compound & symmetry & system & theory & result \\
\hline
Ag₃Ti₅ & P4̄m2, no. 115 & - & DFT (r2SCAN) & DOS within ~0.2 eV of E_F 0.968 states/eV per atom; spin polarization ratio near the Fermi energy 14.70 % \\
Pd₂Zr & I4/mmm, no. 139 & - & WC & DOS within ~0.2 eV of E_F 0.606 states/eV per atom; average Fermi velocity 3.818 10⁵ m/s \\
MnPd5P & P4/mmm & - & PBEsol+SOC & DOS within ~0.2 eV of E_F 0.292 states/eV per atom; maximum spin magnetic moment on a single atom 3.919 μB; maximum absolute local orbital moment 0.010 μB \\
BaGaSi & P-6m2 & on the lattice of BaCuSi & r²SCAN+D3(BJ) & DOS within ~0.2 eV of E_F 0.415 states/eV per atom; average Fermi velocity 5.001 10⁵ m/s; ħω_p (directional average) 3.574 eV; intraband plasma energy for polarisation parallel to the basal plane 4.088 eV; Drude plasma frequency for light polarized along c 2.217 eV; ⟨ρλ⟩ (orientational average) 21.92 10⁻¹⁶ Ω m² \\